Compound  Space group  lab value  Functional  Bulk modulus [GPa]
Ba2NiIrGa6  R-3m  -  r2SCAN  78
potassium dysprosium copper sulfide (K₂Dy₄Cu₄S₉)  C2/m  -  r2SCAN  61
barium sulphate (BaSO₄)  Pnma  bulk modulus 53 GPa (barite)  r2SCAN  59
Sc3Ta2NbC6  C2/m  -  r2SCAN  241
YbSi2  P6/mmm  -  r2SCAN  80
Mg2TeSe  R3m  -  r²SCAN+rVV10  44
ullmannite nickel antimonide sulfide  -  -  r2SCAN  102
V₃AsTe₃  P6₃/m  -  r2SCAN  43